First-principles data

| Crystal | Space group | Functional | Result |
|---|---|---|---|
| SrRh4Si3 | #123 | r²SCAN | bulk modulus 103 GPa |
| Ru6Al5As | #71 | r²SCAN | shear modulus 120 GPa; Young's modulus 307 GPa |